DFT results

## fcc Cu Σ5(210)[001] symmetric tilt grain boundary with substitutional Mn, 1 Mn per 0.14 nm² of GB, tension ⊥ GB, 0 K, fixed lateral cell, 30-site bicrystal, min. lateral size 3.6 Å, GB–GB distance 12 Å
RPBE results
remark: not checked against measurements; too small to tell from the scatter between runs
segregation-induced change in ideal GB tensile strength relative to the clean GB: 1.6 %